Simulation summary

With r2SCAN with semicore states, we obtain for an In atom (bonded to 5 O at 2.03 to 2.30 Å) in amorphous indium gallium oxide with an atomic In:Ga ratio of 2:1 (undefected host, quenched structure no. 3) (remark: such values missed their lab check, which had only other elements; a learned potential made the glass) a quadrupole coupling C_Q of ¹¹⁵In of -379 MHz. Calculations on a Ga atom (bonded to 5 O; to 6 O without the defect; 3.49 Å from the defect) at interstitial H (charge -1; as a hydroxyl; nearest metals In at 2.4 Å, In at 2.6 Å, In at 2.8 Å, In at 2.8 Å and In at 3.5 Å) in amorphous indium gallium oxide with an atomic In:Ga ratio of 3:1 with LAK on r2SCAN geometries (remark: such values missed their lab check; a learned potential made the glass; it may ionize in a larger cell; metals trap two of the electrons, and in HSE06 such forms are almost never as stable as charge +1; includes a lasting rearrangement of the glass) yield a quadrupole coupling C_Q of ⁷¹Ga of -21.5 MHz.